formula & symmetry & functional & density of states within about 0.2 eV of the Fermi level [states/eV per atom] & mean Fermi velocity [10⁵ m/s] & Drude plasma energy (mean over directions) [eV] & resistivity times mean free path, ρλ (mean over directions) [10⁻¹⁶ Ω m²] \\
\hline
monoclinic InZn & C2/m & r2SCAN & 0.312 & 14.53 & 10.08 & 7.895 \\